With DFT (r2SCAN), we obtain for Zr3Se4S2 (C2/m) a cell volume per atom of 26.1 Å³/atom.
With DFT (PBE), we obtain for HoPtSi (Pnma) a cell volume per atom of 18.6 Å³/atom.
With DFT (r2SCAN), we obtain for Na3ReN3 (Cmcm) a cell volume per atom of 15.2 Å³/atom.
With r²SCAN+rVV10, we obtain for TlMgIBr2 (Pnma) a cell volume per atom of 30.3 Å³/atom.
With r²SCAN+U, we obtain for NaLa3V4O12 (P1) a cell volume per atom of 11.6 Å³/atom.
Calculations on LiPd2ScTe2 (P-4m2) with DFT (r2SCAN) yield a cell volume per atom of 21.2 Å³/atom.
Calculations on NaTbO2 (I41/amd) with hybrid DFT (HSE06) yield a cell volume per atom of 13.8 Å³/atom.
With r²SCAN+U, we obtain for BiMnO3 (Cc) a cell volume per atom of 12.4 Å³/atom.
Calculations on SrThTe2 (R-3m) with r²SCAN+rVV10 yield a cell volume per atom of 33.4 Å³/atom.
Calculations on Ca2MgH4Te (P4/mmm) with DFT (r2SCAN) yield a cell volume per atom of 15.3 Å³/atom.
Calculations on Y2Mg3Sb4 (P-3m1) with DFT (r2SCAN) yield a cell volume per atom of 29.4 Å³/atom.
Calculations on Lu4CO2Se2 (R-3m) with rev-vdW-DF2 yield a cell volume per atom of 17.3 Å³/atom.
With hybrid DFT (HSE06), we obtain for TlTaWO6 (Ima2) a cell volume per atom of 15.7 Å³/atom.
With r²SCAN+rVV10, we obtain for ordered Cs0.5K0.5Au (Fm-3m) a cell volume per atom of 33.3 Å³/atom.
Calculations on bismuth tellurium bromide (P3m1) with vdW-DF-cx yield a cell volume per atom of 34.3 Å³/atom.
Calculations on Na8UP (P4/nmm) with DFT (r2SCAN) yield a cell volume per atom of 35.2 Å³/atom.